Simulation summary

compound; space group; case; functional; remark; result
amorphous oxide of Ga and Zn in the atomic ratio 1:5; -; "O atom (neighbours Ga at 1.85 Å (which has 4 O), Zn at 1.97 Å (4 O), Zn at 2.01 Å (4 O), Zn at 2.03 Å (3 O); 3.35 Å from the defect) at an O vacancy (charge 0; the missing O was bonded to 4 Zn; nearest metals Zn at 1.5 Å, Zn at 1.7 Å, Zn at 2.4 Å, Zn at 2.9 Å and Zn at 3.0 Å)"; r2SCAN with a full core hole; "such values missed their lab check; a learned potential made the glass; includes a lasting rearrangement of the glass"; "shift of the onset of the O K-edge absorption (relative to the same atom without the defect) -0.25 eV; shift of the centroid of the O K-edge absorption (relative to the same atom without the defect) -0.03 eV"
indium monophosphide; -; Bi_{In}, net spin 1 μB at charge +1 and 0 μB at charge 0; DD-r2SCAN; such values missed their lab check; "relaxation energy (charge +1, from the geometry of charge 0) 0.15 eV; Huang Rhys factor (charge +1, from the geometry of charge 0) 6.2; effective phonon energy (charge +1, along the +1/0 configuration coordinate) 22 meV; relaxation energy (charge 0, from the geometry of charge +1) 0.16 eV; Huang Rhys factor (charge 0, from the geometry of charge +1) 6.4; effective phonon energy (charge 0, along the +1/0 configuration coordinate) 22 meV"
amorphous oxide of In and Ga in the atomic ratio 1:5; -; "O atom (bonded to 3 Ga; 3.27 Å from the defect) at an O vacancy holding one H (charge +1; as H on metal; the missing O was bonded to 1 In and 2 Ga; nearest metals Ga at 1.7 Å, Ga at 1.8 Å, In at 2.6 Å, Ga at 3.3 Å and In at 3.7 Å)"; r2SCAN; "not checked against measurements; a learned potential made the glass; without the cell's charged background, about 0.2 eV higher per unit of positive charge; with the core hole its sign may differ"; "initial-state O 1s binding-energy shift (relative to its element's mean in the defect-free film) -0.04 eV; initial-state O 1s binding-energy shift (relative to the same atom without the defect) 0.13 eV"
Cs adatom on freestanding h-BN (monolayer) with a four-atom pore, made by removing one N and its three neighbours, with each of the 6 rim atoms capped by a single H; -; -; HSE06+rVV10 on r2SCAN+rVV10 geometries; not checked against measurements; barrier to pass through the sheet from where it lands 2.73 eV
Zn in place of one Ni atom 1.4 Å below the Al-terminated NiAl(100) surface; -; -; rev-vdW-DF2; "this method missed its lab check on pure metals; the clean slab may be magnetic"; substitution energy (Zn taken from solid Zn, Ni returned to ferromagnetic solid Ni) 1.52 eV
reaction Ir(MeCp)(chd)* → Ir(cyclo[C(CH2)CHCHCHCH])(chd)* + H* on Ir(211) precovered with 1.6 (MeCp) per nm²; -; 1.82 nm² cell, chd: 1,3-cyclohexadiene; RPBE//rev-vdW-DF2; "an adsorbate's ring lies on the surface, and has nearly left its metal; the reactant is unbound in this method, so this means little"; activation barrier from the adsorbed reactant 0.00 eV
orthorhombic rhodium monosilicide; Pnma; free-standing (010) nanofilm (thickness 0.93 nm), 6 atomic layers; r2SCAN; this method missed its lab check on elements' work functions; work function 4.83 eV
aqueous cleavage of the Si-N bond of SiCl(OH)2-NHSiH3 (a cluster model of nitride with leftover Cl) by H3PO4 with H3O⁺; -; 3 further explicit waters, etchant at 1 mol/L, its parts already together, associative path; r2SCAN-D4/SMD//B3LYP-D4; "this method missed its lab check; the change with temperature is unreliable; ωB97M-V's Si-N barriers are far below those from measured etch rates"; "log10 of the Eyring rate per bond in s⁻¹ (80 °C, 1 mol/L of preassociated etchant) 5.5; log10 of the Eyring rate per bond in s⁻¹ (160 °C, 1 mol/L of preassociated etchant) 4.8"